First-principles data

SiF4 adsorbed on hydroxylated monoclinic HfO2(001), with 7.6 bridging OH per nm², coverage 0.95 per nm², intact | r²SCAN+rVV10 | min. d(F–Hf), adsorbate F to surface Hf: 2.17 Å | min. d(Si–O), adsorbate Si to surface O: 1.69 Å | shortest H-bond distance r(H···F), surface O-H donor: 2.18 Å | largest Δd(Si-F) on adsorption: 0.264 Å